Calculated properties

r²SCAN+rVV10 gives the reaction SbH3(g) → SbH2* + H* (dissociative adsorption) at neighbouring atoms of two dimers in one row (bare Ge and bare Ge) on clean Ge(001)-2×1 (2.56 nm² cell) a Sb-Ge distance at the transition state (a bond that the reaction forms) of 2.65 Å, a H-Ge distance at the transition state (a bond that the reaction forms) of 1.97 Å, a Sb-H distance at the transition state (a bond that the reaction breaks) of 1.91 Å and a lower bound on the transition state's imaginary frequency of 627 cm-1.